Simulation summary

formula	case	theory	remark	¹⁷O QCC (C_Q) [MHz]
non-crystalline InGaZnO<sub>4</sub>	O atom (bonded to 3 In; 2.97 Å from the defect) at an O vacancy holding two H (charge +2; as one H on metal and a hydroxyl; the missing O was bonded to 2 Ga and 1 Zn; nearest metals Ga at 2.0 Å, Zn at 2.1 Å, Ga at 2.5 Å, Ga at 3.1 Å and In at 3.4 Å)	LAK on r²SCAN geometries	such values missed their lab check; a learned potential made the glass	5.04